Simulation summary

| Formula | Case | Method | Remark | QCC C_Q for In-115 [MHz] | EFG tensor asymmetry |
|---|---|---|---|---|---|
| amorphous In-Ga-Zn oxide (In:Ga:Zn = 1:1:2) | In atom (bonded to 5 O; 2.64 Å from the defect) at interstitial H (charge -1; as a hydroxyl; nearest metals In at 2.5 Å, In at 2.6 Å, In at 2.8 Å, Zn at 2.8 Å and Ga at 3.0 Å) | r2SCAN | such values missed their lab check, which had only other elements; a learned potential made the glass; metals trap two of the electrons, and in HSE06 such forms are almost never as stable as charge +1; includes a lasting rearrangement of the glass | -126 | 0.61 |
| amorphous oxide with a metal composition of In:Ga:Zn = 4:1:1 | In atom (bonded to 5 O and 1 H; to 6 O without the defect; 2.01 Å from the defect) at interstitial H (charge -1; as H on metal; nearest metals In at 1.8 Å, In at 2.0 Å, In at 2.9 Å, In at 3.0 Å and Ga at 3.0 Å) | r2SCAN | such values missed their lab check, which had only other elements; a learned potential made the glass; usually not the lowest form at this charge; the sign means little, as η is near 1 | -160 | 0.91 |